Calculated properties

Ba2SbO4 (I4/mmm) by r2SCAN -> states at the Fermi level per eV per atom of its element (Ba 5d) 0.015, states at the Fermi level per eV per atom of its element (Sb 5s) 0.21, states at the Fermi level per eV per atom of its element (Sb 5p) 0.062, states at the Fermi level per eV per atom of its element (O 2p) 0.071
tetragonal In4 Rh1 (No. 123) by r2SCAN -> states at the Fermi level per eV per atom of its element (Rh 4d) 0.57, states at the Fermi level per eV per atom of its element (In 5s) 0.076, states at the Fermi level per eV per atom of its element (In 5p) 0.44
BaAu2Sn2 (P4/nmm) by r2SCAN -> states at the Fermi level per eV per atom of its element (Ba 5d) 0.47, states at the Fermi level per eV per atom of its element (Au 5d) 0.11, states at the Fermi level per eV per atom of its element (Sn 5s) 0.067, states at the Fermi level per eV per atom of its element (Sn 5p) 0.53
tetragonal Ge4 Pd1 Rh3 Sr2 (No. 115) by r2SCAN -> states at the Fermi level per eV per atom of its element (Sr 4d) 0.55, states at the Fermi level per eV per atom of its element (Rh 4d) 0.87, states at the Fermi level per eV per atom of its element (Pd 4d) 0.54, states at the Fermi level per eV per atom of its element (Ge 4s) 0.062, states at the Fermi level per eV per atom of its element (Ge 4p) 0.61
tetragonal Sc8 Y1 (No. 139) by r2SCAN -> states at the Fermi level per eV per atom of its element (Y 4d) 0.97, states at the Fermi level per eV per atom of its element (Sc 3d) 0.82
tetragonal Nb2 S1 (No. 129) by r²SCAN+rVV10 -> states at the Fermi level per eV per atom of its element (Nb 4d) 0.87, states at the Fermi level per eV per atom of its element (S 3p) 0.15
tetragonal B2 Co9 Si4 (No. 121) by r2SCAN -> states at the Fermi level per eV per atom of its element (Co 3d) 0.35, states at the Fermi level per eV per atom of its element (Si 3p) 0.12, states at the Fermi level per eV per atom of its element (B 2p) 0.10
orthorhombic Co1 Hf4 N2 (No. 63) by r2SCAN -> states at the Fermi level per eV per atom of its element (Hf 5d) 0.41, states at the Fermi level per eV per atom of its element (Co 3d) 0.62, states at the Fermi level per eV per atom of its element (N 2p) 0.067
tetragonal As4 Au1 Ca2 Cu3 (No. 115) by r2SCAN -> states at the Fermi level per eV per atom of its element (Ca 3d) 0.16, states at the Fermi level per eV per atom of its element (Cu 3d) 0.18, states at the Fermi level per eV per atom of its element (Au 5d) 0.18, states at the Fermi level per eV per atom of its element (As 4s) 0.028, states at the Fermi level per eV per atom of its element (As 4p) 0.46
Cu2Si (P-62m) by r2SCAN -> states at the Fermi level per eV per atom of its element (Cu 3d) 0.087, states at the Fermi level per eV per atom of its element (Si 3p) 0.29
orthorhombic Ag1 Li1 Mg3 (No. 63) by r2SCAN -> states at the Fermi level per eV per atom of its element (Ag 4d) 0.022
ScMnFe4 (F-43m) by r2SCAN -> states at the Fermi level per eV per atom of its element (Sc 3d) 1.28, states at the Fermi level per eV per atom of its element (Mn 3d) 1.42, states at the Fermi level per eV per atom of its element (Fe 3d) 0.93
CaScAu2Ga2 (P-3m1) by r2SCAN -> states at the Fermi level per eV per atom of its element (Ca 3d) 0.27, states at the Fermi level per eV per atom of its element (Sc 3d) 0.67, states at the Fermi level per eV per atom of its element (Au 5d) 0.088, states at the Fermi level per eV per atom of its element (Ga 4s) 0.013, states at the Fermi level per eV per atom of its element (Ga 4p) 0.45
orthorhombic Ag2 K2 Te3 (No. 63) by r²SCAN+rVV10 -> states at the Fermi level per eV per atom of its element (Ag 4d) 0.021, states at the Fermi level per eV per atom of its element (Te 5s) 0.010, states at the Fermi level per eV per atom of its element (Te 5p) 0.14
ThMn12-type LaFe12 by r2SCAN -> states at the Fermi level per eV per atom of its element (La 5d) 0.30, states at the Fermi level per eV per atom of its element (La 4f) 0.12, states at the Fermi level per eV per atom of its element (Fe 3d) 0.53
orthorhombic Ba1 Sc1 Te3 (No. 62) by r²SCAN+rVV10 -> states at the Fermi level per eV per atom of its element (Ba 5d) 0.080, states at the Fermi level per eV per atom of its element (Sc 3d) 0.17, states at the Fermi level per eV per atom of its element (Te 5s) 0.006, states at the Fermi level per eV per atom of its element (Te 5p) 0.66
orthorhombic Ag3 Au1 (No. 47) by r2SCAN -> states at the Fermi level per eV per atom of its element (Ag 4d) 0.039, states at the Fermi level per eV per atom of its element (Au 5d) 0.079
Y3Au7Al4 (C2/m) by r2SCAN -> states at the Fermi level per eV per atom of its element (Y 4d) 0.76, states at the Fermi level per eV per atom of its element (Au 5d) 0.096, states at the Fermi level per eV per atom of its element (Al 3p) 0.49
cubic Au7 Mn1 (No. 225) by r2SCAN -> states at the Fermi level per eV per atom of its element (Mn 3d) 0.31, states at the Fermi level per eV per atom of its element (Au 5d) 0.11
Ti2MoNi9 (P4/mmm) by r2SCAN -> states at the Fermi level per eV per atom of its element (Ti 3d) 0.55, states at the Fermi level per eV per atom of its element (Mo 4d) 2.44, states at the Fermi level per eV per atom of its element (Ni 3d) 0.36
orthorhombic Au2 P2 Sn1 (No. 63) by r2SCAN -> states at the Fermi level per eV per atom of its element (Au 5d) 0.094, states at the Fermi level per eV per atom of its element (Sn 5s) 0.071, states at the Fermi level per eV per atom of its element (Sn 5p) 0.78, states at the Fermi level per eV per atom of its element (P 3p) 0.17
B2 TbCd by r2SCAN -> states at the Fermi level per eV per atom of its element (Tb 5d) 1.75, states at the Fermi level per eV per atom of its element (Cd 4d) 0.032
monoclinic Ag1 Cu1 Sr3 (No. 12) by r2SCAN -> states at the Fermi level per eV per atom of its element (Sr 4d) 0.74, states at the Fermi level per eV per atom of its element (Cu 3d) 0.048, states at the Fermi level per eV per atom of its element (Ag 4d) 0.024
orthorhombic Ca1 Ga2 Sc1 (No. 38) by r2SCAN -> states at the Fermi level per eV per atom of its element (Ca 3d) 0.23, states at the Fermi level per eV per atom of its element (Sc 3d) 0.71, states at the Fermi level per eV per atom of its element (Ga 4s) 0.008, states at the Fermi level per eV per atom of its element (Ga 4p) 0.35